DFT results

According to DFT (PBE), KZn2 (space group Fd-3m) has a volume of 25 Å³ per atom.